ωB97M-V//ωB97X-D3(BJ) predicts that gaseous Bi(OtBu) (name: (tert-butoxo)bismuth) has a weight of Bi-centered 6p orbitals in the relaxed anion's excess-electron orbital of 94 % and a root-mean-square (RMS) radius of the orbital occupied by the extra electron in the geometry-optimized anion of 2.1 Å.

ωB97M-V//ωB97X-D3(BJ) predicts that gaseous BiS (name: bismuth monosulfide) has a weight of Bi-centered 6p orbitals in the relaxed anion's excess-electron orbital of 67 %, a weight of S-centered 3p orbitals in the relaxed anion's excess-electron orbital of 31 % and a root-mean-square (RMS) radius of the orbital occupied by the extra electron in the geometry-optimized anion of 2.1 Å.